Computed values

Compound, Case, Theory, Shortest H···N hydrogen-bond distance (surface O-H donor) [Å], Largest N-H bond length change upon adsorption [Å], Largest C-N bond length change upon adsorption [Å]
Me2NNH2 adsorbed on α-cristobalite SiO2(101) with 4.9 single silanols per nm², associative (non-dissociative) adsorption at 0.61 nm⁻², r2SCAN+rVV10, 1.72, 0.011, 0.010